Simulation summary

When a cadmium-on-sodium substitution (Cd_Na) (4-fold site) in Na₂CrO₄ [No. 63] (1 out of 12) is calculated with DFT (LDA), the net spin magnetization integrated over the cell is 1 μ_B and the maximum site-projected spin moment is 0.578 μ_B. We ran DFT-PBE on a neutral Ga interstitial in InGaAl2N4 [Cm] (32-atom cell) (remark: doubtful: the moment doesn't fit the electron count, so bands are partly filled on this k-mesh) and found that its net spin magnetization integrated over the cell is 0.889 μ_B and its maximum site-projected spin moment is 0.125 μ_B. We ran DFT-PBEsol on a selenium-on-chlorine substitution (Se_Cl) in PbFCl-type BaFCl (1 out of 8) and found that its net spin magnetization integrated over the cell is 0.998 μ_B and its maximum site-projected spin moment is 0.484 μ_B. We ran DFT-PBEsol on a chromium-on-vanadium substitution (Cr_V) in Ta₂VO₆ [No. 136] (1 out of 4) (remark: not the ground state; doubtful: the moment doesn't fit the electron count, so bands are partly filled on this k-mesh) and found that its net spin magnetization integrated over the cell is 11.66 μ_B and its maximum site-projected spin moment is 2.810 μ_B.